Calculated properties

## monoclinic Ca3Mg7Au4 (space group C2/m)
r2SCAN meta-GGA results
closest Mg–Au contact distance: 2.73 Å
closest Ca–Au contact distance: 3.14 Å

## orthorhombic Nb2P (space group Pnma)
r2SCAN meta-GGA results
closest Nb–P contact distance: 2.50 Å

## rhombohedral indium zinc sulfide (space group R3m)
r2SCAN+rVV10 results
electron DOS effective mass: 0.17 m_e
effective density of states in the conduction band at 300 K: 1.8e+18 cm⁻³
E_CB2 − E_CB1: 0.39 eV
effective mass of a hole (m*h): 0.81 m_e
hole DOS mass mdh: 2.3 m_e
effective density of states for holes at T = 300 K: 8.8e+19 cm⁻³

## monoclinic Zr4Fe2In5 (space group P2/m)
r2SCAN meta-GGA results
stiffness coefficient c46: 1.3 GPa